Simulation summary

tetragonal Y8Ge5S (I-4, no. 82)
functional: r2SCAN
mass density: 5.43 g cm⁻³